trigonal Rb3Li2NpCl9 (rubidium lithium neptunium chloride) in P-3m1 by r2SCAN+rVV10 -> in-plane electron effective mass m*_ab 5.5 m_e, m_e* along c 30 m_e
tetragonal AgAlSnSe4 (silver aluminum tin selenide) in I-4 by r2SCAN+rVV10 -> m_e* (DOS) 0.21 m_e, effective density of states in the conduction band at 300 K 2.5e+18 cm^-3, ΔE to next CB 1.68 eV, hole effective mass 0.98 m_e, m_h* (DOS) 1.9 m_e, VB effective density of states at 300 K 6.6e+19 cm^-3
tetragonal Ca6MgAl intermetallic in I4/mmm by r2SCAN (remark: metallic, and in good metals electrons carry most of the heat) -> bulk-to-shear modulus ratio 1.55, longitudinal wave speed c_L 5.00 km/s, transverse wave speed c_T 2.94 km/s, mean sound velocity v_m 3.26 km/s, T_D 295 K, lower limit of lattice thermal conductivity 0.56 W/(m·K)
orthorhombic MgIrGa intermetallic in I2_12_12_1 by r2SCAN -> shear modulus μ 64.7 GPa, Young's modulus (Y) 168 GPa, lateral contraction ratio ν 0.30, crystal density 9.94 g/cm^3, bulk modulus −V(∂P/∂V) 137 GPa, universal anisotropy index (5G_V/G_R + K_V/K_R − 6) 0.71